Simulation summary

Task: estimate the r²SCAN+rVV10 result for KTl2Cl6 (Fd-3m, No. 227).
Answer: formation energy -1.1 eV atom⁻¹

Task: estimate the r²SCAN result for Li7Ni2Rh5B4 (Amm2, No. 38).
Answer: formation energy -0.4 eV atom⁻¹